compound & system & method & remark & log10(k/s⁻¹) from the adsorbed state at 250 °C \\
\hline
amorphous HfO2 surface bearing 6.7 OH groups per nm² & reaction O-H* + Hf(MeCp)2Me(OMe) → O-Hf(MeCp)2(OMe)* + CH4 (Hf(MeCp)2Me(OMe) = methoxo(methyl)bis(methylcyclopentadienyl)hafnium) at a full inhibitor layer of ethanol (bound by EtOH + OH* → C2H5O* + H2O; 5.9 per nm²), supercell area 1.19 nm², p_gas = 10 Pa & transition-state theory on ωB97M-V//r2SCAN+rVV10 & not checked against measurements; a higher saddle may lie on the way; a surface atom is drawn up, over an unknown barrier; an unconfirmed saddle; one patch of a glass that a learned potential made; with estimated vibrations & -23.5 \\
amorphous Si3N4 film surface with NH2 and NH site densities of 4.3 and 4.3 nm⁻², respectively & reaction N-[C6H12BO2]* + HfCl4 → N-HfCl3* + [C6H12BO2]Cl at a full inhibitor layer of pinacolborane (bound by HBpin + H* → BC6H12O2* + H2; 1.7 per nm²), supercell area 1.16 nm², p_gas = 10 Pa & transition-state theory on optB88-vdW//r2SCAN+rVV10 & not checked against measurements; an unconfirmed saddle; its edge-sharing tetrahedra may be unusually reactive; one patch of a glass that a learned potential made; the slab has a lower form; with estimated vibrations & -3.6 \\